orthorhombic perovskite LuCoO₃ by r²SCAN → E_form -2.6 eV/atom
clinopyroxene MgGeO₃ in #15 by r²SCAN → bulk modulus 128 GPa [experiment: bulk modulus = 131 GPa (high-clinoenstatite, elastic wave velocity)]